First-principles data

Sb2OS2 in P4/nmm
functional: vdW-DF-cx
mass density: 5.43 g/cm3
formation energy with respect to competing phases: 26 meV per atom
observed: Sb2OS2 (kermesite, P-1): density 4.68 g/cm³ (specific gravity)